DFT-r2SCAN gives La$_2$NiPdZn$_4$ (#38) a colour CIELAB (L*) of 81, a colour CIELAB (a*) of -3, a colour CIELAB (b*) of 0.00 and a colour CIELAB (C*) of 3.
r2SCAN+rVV10 predicts that Na$_5$Br$_4$Cl (#71) has a hole mass (along a) of 0.84 m_e and a hole mass (along b) of 3.0 m_e.